{"compound": "MgY2 (001)", "space_group": "Cmcm", "system": "film thickness 5.4 Å", "method": "SG4", "density of electronic states g(E) within roughly 0.2 eV on either side of the Fermi level [states/eV per atom]": 1.406}
{"compound": "RaCa2As2", "space_group": "P-3m1", "method": "SCAN", "remark": "doubtful: it includes the strain energy of another functional's geometry", "ΔHf [eV/atom]": -1.3}
{"compound": "ScMn6Ge6", "space_group": "P6/mmm", "system": "Sb_Ge (site 3 of 3), on 1 of 18 sublattice sites", "method": "DFT-PBEsol", "ΔE_sub [eV]": 0.2}
{"compound": "V5Si (010)", "space_group": "Cmmm", "system": "film thickness 18.3 Å", "method": "HSE12s", "remark": "doubtful: it includes the strain energy of another functional's geometry", "surface formation energy [J m⁻²]": 3.3}
{"compound": "LiNi2P2", "space_group": "I4/mmm", "system": "Mg_Li, on 1 of 5 sublattice sites", "method": "hybrid DFT (HSE06)", "remark": "doubtful: it includes the strain energy of another functional's geometry", "ΔE_sub [eV]": 0.0}
{"compound": "Sn4GeTe5", "space_group": "C2/m", "system": "neutral O_i, pure-element reservoirs, 30-atom supercell", "method": "SevenNet-l3i5 (machine-learned potential)", "E_f [eV]": -1.2}
{"compound": "W2Mo (110)", "space_group": "I4/mmm", "system": "film thickness 11.1 Å", "method": "DFT-PBEsol", "surface formation energy [J m⁻²]": 3.5}
{"compound": "Rh3Sn", "space_group": "I4/mmm", "system": "(100) surface, 4.0 Å film", "method": "r2SCAN+rVV10", "remark": "doubtful: it includes the strain energy of another functional's geometry", "surface formation energy [J m⁻²]": 2.2}